DFT results

Compound & Symmetry & System & Method & Remark & Result \\
\hline
Ga2C & P63/mmc & - & PBEsol+D3(BJ) & - & atomic volume 13.6 Å³ per atom \\
CNTa$_2$Ti$_2$ & P$\bar{3}$m1 & - & r2SCAN+SOC & - & atomic volume 13.1 Å³ per atom \\
C$_6$Hf$_5$Nb & P$\bar{3}$m1 & - & r2SCAN+SOC & - & E$_{form}$ -1.08 eV per atom \\
Hf$_2$IrMn$_3$ & R$\bar{3}$m & (11$\bar{2}$0) in-plane biaxial strain of -3% & r2SCAN & not the ground state & average DOS within approximately ±0.2 eV of the Fermi level 0.737 states/eV per atom; spin polarisation of the electronic states near the Fermi level 21.09 %; largest atomic spin magnetic moment 2.815 μB; strain energy 26.54 meV per atom; half-trace of the in-plane stress tensor (compression negative) -7.785 GPa \\